Computed values

r2SCAN run on Al₇Pd₅Y (space group Imm2) finished: per-atom electron population of the occupied Y(4d) states = 2.1, yttrium 4d band centre (filled states only, Fermi level at zero) = -2.44 eV, per-atom electron population of the occupied Pd(4d) states = 9.3, palladium 4d band centre (filled states only, Fermi level at zero) = -3.86 eV, per-atom electron population of the occupied Al(3p) states = 2.2, aluminum 3p band centre (filled states only, Fermi level at zero) = -3.62 eV
r2SCAN run on Ga₃PdCo₂ (space group P4/mmm) (remark: metallic, and in good metals electrons carry most of the heat) finished: B/G = 2.55, longitudinal sound velocity = 5.28 km s⁻¹, shear sound velocity = 2.68 km s⁻¹, average elastic wave velocity vm = 3.00 km s⁻¹, Debye temperature θD = 384 K, κph,min = 1.1 W/(m·K)
HSE06 run on ULi₂Rb₂Se₄ (space group C2/m) finished: calculated minimum direct band gap = 2.71 eV
r2SCAN run on YbAuGaAl2 (space group I4mm) finished: first-neighbor distance r(Au–Ga) = 2.53 Å, first-neighbor distance r(Au–Al) = 2.57 Å, first-neighbor distance r(Yb–Ga) = 3.14 Å
r2SCAN run on TiFe₂Si (space group P4/mmm) finished: solar absorptance of an opaque sample = 47 %, daylight transmission at 10 nm thickness = 15 %, width of the energy range where the principal components of Re ε differ in sign = 0.00 eV, mean imaginary dielectric constant ε₂ due to interband transitions at wavelengths of 800 to 2500 nm = 15
r2SCAN+rVV10 run on PtNi₃Te₈ (space group C2/m) finished: unscreened Drude plasma energy = 4.11 eV, lowest principal unscreened plasma frequency = 3.87 eV, lowest-energy plasmon = 18.54 eV, quasi-static Q_LSPR (−ε1/ε2) at 633 nm = 0.49, solar absorptance of an opaque sample = 34 %, daylight transmission at 10 nm thickness = 23 %
r2SCAN run on MgHfIr4Zn2 (space group P4/mmm) finished: optical dielectric constant (real part, 633 nm) = 6.0, ε2 at 633 nm = 18
r2SCAN+U run on Tl₂Mn(H₂P₂O₇)₂·2H₂O (space group P-1) finished: principal EFG component Vzz at the Tl site = -6.68 ×10²¹ V/m², thallium electric field gradient (EFG) asymmetry parameter = 0.32, principal EFG component Vzz at the Mn site = 1.16 ×10²¹ V/m², manganese electric field gradient (EFG) asymmetry parameter = 0.37, Mn NQCC (absolute value) = 9.24 MHz, highest pure quadrupole resonance frequency of manganese = 2.70 MHz
r2SCAN run on CuYPbSe₂S (space group Cmcm) finished: S NQCC (absolute value) = 9.81 MHz, highest pure quadrupole resonance frequency of sulfur = 5.33 MHz
r2SCAN+rVV10 run on RuLa₄Se₂S (space group P2/m) finished: per-atom electron population of the occupied Se(4p) states = 4.5, selenium 4p band centre (filled states only, Fermi level at zero) = -4.01 eV, per-atom electron population of the occupied S(3p) states = 4.6, sulfur 3p band centre (filled states only, Fermi level at zero) = -4.52 eV
r2SCAN run on Sr2Pt4SnSb3 (space group P-4m2) finished: average Bader volume per Sr atom = 19.1 Å³, average Bader volume per Pt atom = 25.9 Å³, average Bader volume per Sn atom = 21.3 Å³, average Bader volume per Sb atom = 23.0 Å³
r2SCAN+U run on MnBe₂SrF₈ (space group C2/m) finished: cell volume per atom = 13 Å3/atom